{"compound": "ordered CdTe₀.₈Se₀.₂", "space_group": "#156", "system": "H in an interstitial position", "method": "r²SCAN+rVV10, against HSE06's band edges", "formation energy of interstitial H⁺ at the valence-band top [eV]": 0.91}
{"compound": "Cs₄Ga₂(NH₂)(OH)₂F₇ (-121) surface", "space_group": "#1", "method": "DFT-r2SCAN", "remark": "perhaps lowered by a distortion", "surface energy [J/m²]": 0.2}
{"compound": "CoSbS₃", "space_group": "#62", "method": "DFT-HSE06", "theoretical least direct gap [eV]": 1.67}
{"compound": "Ba₂WO₃F₄", "space_group": "#9", "method": "r²SCAN+rVV10", "bulk modulus [GPa]": 71}
{"compound": "luzonite-type In₀.₇₅Ga₀.₂₅As", "space_group": "#215", "method": "r²SCAN+rVV10", "shear modulus [GPa]": 32, "Young's modulus [GPa]": 82}
{"compound": "CaSb₂Te₄", "space_group": "#166", "method": "r²SCAN+rVV10", "theoretical excess of a free layer's least direct gap over its band gap [eV]": 0.18, "depth of a free layer's highest filled level below the vacuum's [eV]": 5.28, "step in the vacuum level across a free layer [eV]": 0.00, "theoretical excess of a free layer's band gap over the crystal's [eV]": 0.52, "net moment of a free layer [μB per nm²]": 0}
{"compound": "ZnTeO₄", "space_group": "#14", "method": "an optimally tuned hybrid (PBE-based, with a spin-orbit correction)", "theoretical excess of the least direct gap over the band gap, by the optimally tuned hybrid [eV]": 0.00}
{"compound": "Ca₂MgFe(CO₃)₄", "space_group": "#2", "method": "r²SCAN+U", "formation energy [eV per atom]": -2.2}
{"compound": "DyAgS₂", "space_group": "#166", "method": "DFT-HSE06", "remark": "4f levels left out", "theoretical least direct gap [eV]": 3.72, "theoretical band gap with spin-orbit coupling [eV]": 3.06}
{"compound": "AlSI", "space_group": "#29", "system": "P-for-S substitution", "method": "r²SCAN+rVV10, against HSE06's band edges", "defect's donor level, below the conduction-band bottom [eV]": 3.49, "dopant acceptor level above the valence-band top [eV]": 1.22, "defect's deepest level, from the nearer band edge [eV]": 1.22}
{"compound": "Ti4AlB5", "space_group": "Cmcm", "method": "DFT (LDA)", "shear modulus [GPa]": 197, "Young's modulus [GPa]": 453}
{"compound": "LiZn₂VMoO₈", "space_group": "#146", "method": "DFT-r2SCAN", "formation energy [eV per atom]": -2.1}